Simulation summary

Formula	System	Method	Remark	Result
a free-standing (010) film of 7 cation layers cut from polar orthorhombic (Pca21) HfO2	polar axis c, bare	r2SCAN+rVV10	not checked against measurements	mean bond length in cation layer 1 (counted from the face with the higher vacuum level) 2.075 Å; mean bond length in cation layer 2 (counted from the face with the higher vacuum level) 2.127 Å; mean bond length in cation layer 3 (counted from the face with the higher vacuum level) 2.135 Å; mean bond length in cation layer 4 (counted from the face with the higher vacuum level) 2.134 Å; mean bond length in cation layer 5 (counted from the face with the higher vacuum level) 2.130 Å; mean bond length in cation layer 6 (counted from the face with the higher vacuum level) 2.138 Å
freestanding Hf0.5Zr0.5O2 membrane with (001) faces and 6 cation layers, derived from the polar oIII polymorph (Pca2_1)	c as the polar axis, Hf and Zr alternating plane by plane, 26 Å² slab cell carrying 1 added Cl⁻ on its positive face and the same number of added H⁺ on its negative face	r2SCAN+rVV10	not checked against measurements	mean bond length in cation layer 1 (counted from the polarization's positive face) 2.101 Å; mean bond length in cation layer 2 (counted from the polarization's positive face) 2.153 Å; mean bond length in cation layer 3 (counted from the polarization's positive face) 2.141 Å; mean bond length in cation layer 4 (counted from the polarization's positive face) 2.141 Å; mean bond length in cation layer 5 (counted from the polarization's positive face) 2.140 Å; mean bond length in cation layer 6 (counted from the polarization's positive face) 2.100 Å
freestanding ZrO2 membrane with (101) faces and 8 cation layers, derived from the polar oIII polymorph (Pca2_1)	c-axis polarization, per 37 Å² cell: 2 extra F⁻ on the positive side, 2 F in place of O on the negative side	r2SCAN+rVV10	not checked against measurements	mean bond length in cation layer 1 (counted from the polarization's positive face) 2.026 Å; mean bond length in cation layer 2 (counted from the polarization's positive face) 2.145 Å; mean bond length in cation layer 3 (counted from the polarization's positive face) 2.176 Å; mean bond length in cation layer 4 (counted from the polarization's positive face) 2.164 Å; mean bond length in cation layer 5 (counted from the polarization's positive face) 2.156 Å; mean bond length in cation layer 6 (counted from the polarization's positive face) 2.167 Å